{"formula": "4H-SiC", "sg": "P63mc", "case": "Pd on Si's site, in its lowest form at each charge", "xc": "HSE06", "remark": "not checked against measurements", "min eig(Pij), elastic dipole tensor, q = -1, EF − E_VBM = 0 (positive for expansion) [eV]": 9.1, "middle principal elastic dipole moment at charge -1, Fermi level at VBM (sign convention: positive expands the crystal) [eV]": 9.1, "highest principal component of the elastic dipole tensor, P_max (charge state -1, Fermi level at the valence band maximum, positive for expansion of the host) [eV]": 13.7}